Q: What does transition-state theory on r2SCAN+rVV10 (no better than guessing on published processes) give for the initial uptake of dicarbonyl(methylcyclopentadienyl)(nitrosyl)molybdenum after the inhibitor acetic acid (100 Pa; a layer with a one-molecule gap in each cell wherever it stays) on TiN(100) (bare) versus OH-terminated a-Al2O3 at 7.2 per nm² (precursor pressure of 10 Pa) (remark: this method missed its lab check on sticking probabilities; first steps on ideal surfaces, not a film's selectivity; one patch of a glass that a learned potential made; the slab has a lower form; this approach missed its lab check on selectivity; uptake on Al2O3 is rough; uptake on TiN(100) may be too low)?
A: The log10 of the uptake rate on TiN(100) over that on Al2O3 (150 °C) is 17.7, the log10 of the uptake rate on TiN(100) over that on Al2O3 (250 °C) is 15.2 and the log10 of the uptake rate on TiN(100) over that on Al2O3 (350 °C) is 13.0.